Calculated properties

crystal	case	method	remark	out-of-plane polar cation-anion offset in cation plane 1 [Å]	out-of-plane polar cation-anion offset in cation plane 2 [Å]	out-of-plane polar cation-anion offset in cation plane 3 [Å]	out-of-plane polar cation-anion offset in cation plane 4 [Å]	out-of-plane polar cation-anion offset in cation plane 5 [Å]	out-of-plane polar cation-anion offset in cation plane 6 [Å]
short-circuited Ni(111)/HfO$_{2}$(111)/Ni(111) capacitor with the film in the ferroelectric Pca2_1 phase	t = 6 cation planes, fcc Ni with in-plane lattice set to the film's, abrupt interfaces, single ferroelectric domain, cubic-fluorite reference for P, plane index counted from the interface P is directed away from	r2SCAN+rVV10	not checked against measurements	0.15	0.17	0.17	0.17	0.17	0.21
a shorted capacitor of polar (Pca21) Hf0.5Zr0.5O2 (111) between Pt(111) electrodes	6 cation planes thick, ordered alloy, fcc Pt strained to fit the film, abrupt single-domain model, polarization counted from cubic fluorite, polarized from bottom to top, with one O vacancy just above cation plane 5 from the bottom (by its place in the cubic fluorite), on a site that is fourfold in the bulk, one per 45 Å², neutral cell, planes counted from the interface that the polarization points away from	r2SCAN+rVV10	not checked against measurements; an electrode reconstructed	0.07	0.12	0.12	0.12	0.13	0.44
a shorted capacitor of wurtzite Ga0.67Sc0.33N (0001) between Pd(111) electrodes	8 cation planes thick, ordered alloy with zigzag chains of the rarer cation, fcc Pd strained to fit the film, abrupt single-domain model, planes counted from the interface that the polarization points away from	r2SCAN+rVV10	not checked against measurements	0.54	0.58	0.58	0.58	0.58	0.58
a shorted capacitor of polar (Pca21) HfO2 (111) between Ru(0001) electrodes	8 cation planes thick, hcp Ru strained to fit the film, abrupt single-domain model, polarization counted from cubic fluorite, planes counted from the interface that the polarization points away from	r2SCAN+rVV10	not checked against measurements	0.15	0.18	0.18	0.17	0.18	0.18